Crystal  Case  Theory  Remark  Water coverage [H2O per nm²]
(11-20) surface of hexagonal (P-3m1) La2O3  with water at a chemical potential of -1.5 eV from a free molecule's energy at 0 K, lowest termination found  r2SCAN+rVV10  not checked against measurements  4.8